When F-substituted TiO<sub>2</sub>-terminated tetragonal SrTiO<sub>3</sub>(001), initially bare, with 0.8 O per nm² each swapped for 2 F (simulation cell with a 1.21 nm² cross-section parallel to the surface) is calculated with HSE06//r2SCAN+rVV10, the highest occupied state of the slab's upper half relative to the vacuum level is -6.86 eV and the lowest unoccupied eigenvalue of the upper half of the slab, aligned to the vacuum level is -3.76 eV. When the dissociation of AlH(CH<sub>3</sub>)<sub>2</sub>* into AlH(CH<sub>3</sub>)* and CH<sub>3</sub>* on the Al/Ni-terminated NiAl(110) surface precovered with 22.4 Ni atoms per nm² (0.94 nm² of surface per periodic cell) is calculated with harmonic transition-state theory on optB88-vdW//rev-vdW-DF2 (remark: the same calculation in rev-vdW-DF2 missed its lab check on clean surfaces' barriers; the surface itself rearranges), the log10 of the reactive uptake coefficient per gas-surface collision at T = 300 °C is 0.0.